crystal; system; method; remark; theoretical band gap (counting any defect levels) [eV]
GaN:Er (25 cat%), layered hexagonal structure with the layers fixed flat; stress-free, one quasi-random Ga36Er12N48 cell; HSE06 on r2SCAN+rVV10 geometries; "this method missed its lab check; 4f levels left out"; 2.23
La-doped tetragonal (P42/nmc) HfO2 with La on 6.25% of cation sites and compensating vacancies on 1.56% of O sites; clamped to the polar phase's (001) plane at -3% biaxial strain, in its own lowest orientation, one quasi-random Hf30La2O63 cell; r2SCAN+rVV10; "not checked against measurements; the tetragonal cell is distorted, and is tetragonal only on average"; 4.62